{"compound": "the reaction MoCpN(CO)2* → MoCp(CO)2* + N* on Mo(110)", "method": "harmonic transition-state theory on RPBE//rev-vdW-DF2", "remark": "the saddle has no imaginary mode on a rigid slab", "decadic logarithm of the forward rate coefficient in s⁻¹ at 200 °C": 4.9, "decadic logarithm of the forward rate coefficient in s⁻¹ at 300 °C": 6.4, "decadic logarithm of the forward rate coefficient in s⁻¹ at 400 °C": 7.5, "log10 kb (s⁻¹ per site, unit coverages) at 300 °C": 7.1}
{"compound": "reaction NH3* → NH2* + H* on Ru(0001) precovered with 0.6 cymene per nm²", "system": "1.59 nm² cell, cymene: p-cymene", "method": "harmonic transition-state theory on RPBE//rev-vdW-DF2", "decadic logarithm of the forward rate coefficient in s⁻¹ at 200 °C": 1.3, "decadic logarithm of the forward rate coefficient in s⁻¹ at 300 °C": 3.3, "decadic logarithm of the forward rate coefficient in s⁻¹ at 400 °C": 4.7, "log10 kb (s⁻¹ per site, unit coverages) at 300 °C": 2.5}